DFT results

Within r2SCAN, HfSi4C5 (P3m1) is found to have a calculated band-gap energy of 1.40 eV.
AlNbO4 (P2/c) was studied in r2SCAN, where its average distance from the Al site to its 8 nearest neighbors equals 2.180 angstrom.
Within HSE06, InAlP2 (P3m1) (-1.5% uniaxial strain along [0001]) is found to have a calculated band-gap energy of 2.28 eV. Experiment gives Al0.5In0.5P (alloy, F-43m) a smallest direct gap of 2.61 eV (film, 6e+17 carriers per cm³, p-type cladding layer in laser structure, photoreflectance).
AgTlSe (Pnma) was studied in PBEsol (remark: without LO-TO splitting), where its highest Γ-point phonon frequency equals 161 cm^-1.
Within r2SCAN, Ga3AlBP5 (R3m) (ε = -2.25% along [11-20], all other strain components zero) is found to have a calculated minimum direct energy gap of 1.005 eV.
Within GFN1-xTB (tight binding), ordered Si0.5Ge0.25Sn0.25 (Fmm2) (uniaxial strain ε = +1.5% along [001]) is found to have a strain-induced change in total energy of 0.942 meV/atom and a uniaxial stress σ (positive in tension) of 0.795 GPa.
MnZnSe2 (P-4m2) was studied in rVV10 (remark: not the ground state), where its lowest Γ-point phonon frequency excluding acoustic modes (imaginary reported as negative) equals 79.59 cm^-1.
PbCdBr2I2 (C2/m) (+1.12% shear deformation between [010] and [001]) was studied in PET-OMat-S+D3(BJ) (machine-learned potential), where its lowest Γ-point phonon frequency excluding acoustic modes (imaginary reported as negative) equals 28.88 cm^-1.
Within PET-OMAD-S+D3(BJ) (machine-learned potential), Al2Te2ClBr (Cm) is found to have a bulk modulus B of 19 GPa.
Within r2SCAN, MgCdZn2Te4 (Amm2) is found to have a hole eff. mass (directional harmonic avg.) of 0.281 m₀.
Within r2SCAN+D3(BJ)-ATM, Cd5HgTe6 (P31m) is found to have an average electron effective mass of 0.08 m₀.
Within HSE03, BaCuAuF6 (C2) (remark: without LO-TO splitting) is found to have a highest Γ-point phonon frequency of 554 cm^-1.